DFT results

| formula | symmetry | system | functional | remark | result |
|---|---|---|---|---|---|
| Sr₂RhPt₃Si₄ | P4̄m2 | neutral Pt self-interstitial, 30-atom cell | DFT-r2SCAN | - | DOS within ~0.4 eV of EF 0.429 states/eV per atom |
| Rh₃Pt | P6₃/mmc | neutral Pt vacancy, 24-atom cell | DFT-PBEsol | - | DOS within ~0.4 eV of EF 1.718 states/eV per atom |
| Ni₆InAl | P4/mmm | - | BEEF-vdW | - | DOS within ~0.4 eV of EF 0.956 states/eV per atom; spin polarisation in the vicinity of the Fermi level -28.54 %; largest on-site spin moment 0.334 μ_B |
| Ag₄Cu₃ | R3m | neutral Ag self-interstitial, 28-atom cell | N12 | - | DOS within ~0.4 eV of EF 0.272 states/eV per atom |
| SrCa2Cu2 | P4/mbm | - | r2SCAN+SOC | - | DOS within ~0.4 eV of EF 0.678 states/eV per atom |
| Mg₁₁PbNb₄Ir₁₆ | I4/mmm | - | DFT-r2SCAN | - | DOS within ~0.4 eV of EF 0.179 states/eV per atom |
| Zr3VIn2C2 | P3m1 | - | HISS | doubtful: a missing or small moment may come from starting with too little spin, or none | DOS within ~0.4 eV of EF 0.287 states/eV per atom |
| Au₄In₃Sb | Pmm2 | - | r2SCAN+SOC | - | DOS within ~0.4 eV of EF 0.324 states/eV per atom |
| TaW₂Mo₅ | I4/mmm | neutral W vacancy, 32-atom cell | DFT-r2SCAN | - | DOS within ~0.4 eV of EF 0.568 states/eV per atom |
| Cr₂As | P4/nmm | Mn-on-Cr substitution (9-fold site), 1 in 16 | DFT-PBEsol | doubtful | DOS within ~0.4 eV of EF 0.940 states/eV per atom; spin polarisation in the vicinity of the Fermi level -17.86 %; net μ_spin per cell 4.863 μ_B; largest on-site spin moment 1.879 μ_B |
| Al | P4₁32 | - | DFT-PBEsol | doubtful | DOS within ~0.4 eV of EF 0.392 states/eV per atom |
| Ga6N3As2Sb | Cm | Ge substituting for Ga (site 4 of 6), 1 in 18 | DFT-HSE06 | - | DOS within ~0.4 eV of EF 0.027 states/eV per atom |